Simulation summary

PW91 run on Ge3Si3N8 (R3), Sb substituting for Ge, 1 in 6 (remark: doubtful: it includes the strain energy of another functional's geometry) finished: ΔE_sub = 3.43 eV
PET-MAD-S 1.6 (machine-learned potential) run on Ca₄InBi (P4mm), Hf_Ca (next to 1 Bi, 8 Ca and 4 In), 1 in 16 finished: ΔE_sub = 2.22 eV
GGA-PBEsol run on ordered Sn₀.₅Si₀.₅C (P3m1), P_Si (site 1 of 2), 1 in 8 (remark: doubtful) finished: ΔE_sub = 1.85 eV
DFT-LDA run on In5GaP6 (Pm), Zn substituting for In (site 1 of 5), 1 in 10 finished: ΔE_sub = 0.51 eV
WC run on SnSi₅ (P3m1), Bi_Sn, 1 in 4 (remark: doubtful: it includes the strain energy of another functional's geometry) finished: ΔE_sub = 0.96 eV
WC run on InSb, Cd_In, 1 in 16 (remark: doubtful: it includes the strain energy of another functional's geometry) finished: ΔE_sub = 0.52 eV
PET-OMat-S (machine-learned potential) run on PbGeSi₁₄ (P-42m), In_Si (site 5 of 5), 1 in 28 finished: ΔE_sub = 0.84 eV
GGA-PBE run on Cs₂PtH₆ (Fm-3m), Fe_Pt, 1 in 4 (remark: doubtful: it includes the strain energy of another functional's geometry) finished: ΔE_sub = 3.41 eV
vdW-DF run on gamma-GaSe (R3m), Bi substituting for Se (site 1 of 2), under +2% of biaxial strain in the (0001) plane, 1 in 14 (remark: doubtful: it includes the strain energy of another functional's geometry) finished: ΔE_sub = 2.36 eV
MACE-MPA-0 (machine-learned potential) run on Mg7Ti (P-6m2), Ag substituting for Mg (site 1 of 3), 1 in 21 finished: ΔE_sub = -0.33 eV
GGA-PBEsol run on C (Fd-3m), Sb substituting for C, 1 in 54 (remark: doubtful: it includes the strain energy of another functional's geometry) finished: ΔE_sub = 15.70 eV
PET-OMat-S (machine-learned potential) run on ilmenite-type MgSnO3 (R-3), Ta substituting for Sn, 1 in 8 finished: ΔE_sub = -3.51 eV
PET-OMat-S (machine-learned potential) run on Mg2TiGeO6 (R3), Ga substituting for Ti, 1 in 4 finished: ΔE_sub = 4.95 eV
GGA-PBEsol run on TiN, Mo_Ti, 1 in 16 finished: ΔE_sub = 3.00 eV
PET-OMat-S (machine-learned potential) run on ordered In₀.₅Al₀.₅Sb (R3m), Pb_In, 1 in 7 finished: ΔE_sub = 0.77 eV
DFT-LDA run on NaAlSi (P4/nmm), Ga_Al, 1 in 8 (remark: doubtful: it includes the strain energy of another functional's geometry) finished: ΔE_sub = 0.21 eV
GGA-PBEsol run on D022 NbAl3 (I4/mmm), Ta substituting for Nb, 1 in 9 finished: ΔE_sub = 0.42 eV
AM05 run on Hf₃ZrC₃N (R3m), P_C (site 3 of 3), 1 in 12 (remark: doubtful: it includes the strain energy of another functional's geometry) finished: ΔE_sub = 1.03 eV
MACE-MPA-0 (machine-learned potential) run on In₃AlGa₂P₃As₃ (Cm), Ge_Ga, 1 in 8 finished: ΔE_sub = 1.09 eV
rev-vdW-DF2 run on TaNb3N4 (P-6m2), W substituting for Ta, 1 in 4 finished: ΔE_sub = 1.53 eV
AM05 run on CaPbMo₂O₈ (I-4), Nb_Mo (site 1 of 2), 1 in 4 (remark: doubtful: it includes the strain energy of another functional's geometry) finished: ΔE_sub = -0.27 eV
GGA-PBEsol run on PtAu (P-6m2), Hg_Au, 1 in 18 finished: ΔE_sub = -0.21 eV
PET-OMAD-S (machine-learned potential) run on ZrNbF₆ (Fm-3m), Ta_Zr, 1 in 4 finished: ΔE_sub = 3.71 eV
PET-OMat-S (machine-learned potential) run on ordered Sn₀.₅Ge₁.₅SiN₄ (Pm), In_Si (site 1 of 2), 1 in 4 finished: ΔE_sub = 3.82 eV
GGA-PBEsol run on ordered In₀.₇₅Ga₀.₂₅N (P-43m), Pb_In, 1 in 12 (remark: doubtful) finished: ΔE_sub = 1.77 eV
MACE-MPA-0+D3(BJ) (machine-learned potential) run on gamma-InSe, S_Se (site 1 of 2), 1 in 14 finished: ΔE_sub = -0.19 eV
r²SCAN run on ordered CdS₀.₅Te₀.₅ (P3m1), In_Cd (next to 3 S and 1 Te), under +3% of biaxial strain in the (0001) plane (on the ordered crystal's own axes), 1 in 18 (remark: doubtful: it includes the strain energy of another functional's geometry) finished: ΔE_sub = 0.66 eV
MACE-MPA-0 (machine-learned potential) run on β-Si₃N₄, O_N (site 2 of 2), 1 in 16 finished: ΔE_sub = -1.79 eV
GGA-PBE run on ordered InAs₀.₅Sb₀.₅ (P4mm), Se_As (site 1 of 4), 1 in 8 finished: ΔE_sub = -0.31 eV
r2SCAN+D3(BJ) run on ordered Sc₀.₄In₀.₄Ga₀.₂N (Cm), O_N (site 4 of 5), 1 in 15 finished: ΔE_sub = -1.62 eV
r2SCAN+rVV10 run on Ti₂ReB₂ (P4/mbm), W_Re, 1 in 6 (remark: doubtful: it includes the strain energy of another functional's geometry) finished: ΔE_sub = 1.05 eV
GGA-PBEsol run on CuZnS₂ (P3m1), Sb_Cu, under +2% of biaxial strain in the (0001) plane, 1 in 9 finished: ΔE_sub = -0.56 eV